HSE06@PBE gives a nanosheet of In2GaSb3Se9 (remark: doubtful) an E_vac − E_CBM of 4.24 eV.
HSE06@PBE gives a nanosheet of CaH2O2 (isotropic in-plane strain of +1.5%) an E_vac − E_CBM of 1.02 eV.
DFT-HSE06 predicts that a nanosheet of molybdenum disulfide (+1% uniaxial strain along the shortest lattice vector) has an E_vac − E_CBM of 4.26 eV.
DFT-PBEsol predicts that a nanosheet of WSeTe (remark: doubtful) has an E_vac − E_CBM of 3.87 eV.
HSEsol gives a sheet of CdI2 (+1% biaxial strain in its plane) an E_vac − E_CBM of 3.59 eV.
r2SCAN+rVV10 gives a nanosheet of W2Se3Te (isotropic in-plane strain of +2%) (remark: doubtful) an E_vac − E_CBM of 4.20 eV.
DFT-PBEsol predicts that a sheet of SnHfO3 has an E_vac − E_CBM of 2.06 eV.
PBE+U predicts that a nanosheet of cobalt chloride (+0.5% in-plane uniaxial strain perpendicular to the shortest lattice vector) has an E_vac − E_CBM of 4.80 eV.